Computed values

gallium mononitride (GaN), Mg-for-Ga substitution, charge 0, spin 1/2, about C1 symmetry, nucleus: Ga with 4 N at 1.90 to 1.96 Å, 1.9 Å from the atom with the most spin, mean of 2 alike by HSE06 (remark: may not be the lowest state of this charge; the cell is far too small for this state; the isotropic part lacks core polarization) → A_iso(⁶⁹Ga) -30.6 MHz, dipolar hyperfine coupling T(⁶⁹Ga) (A∥ = A_iso + 2T) -0.69 MHz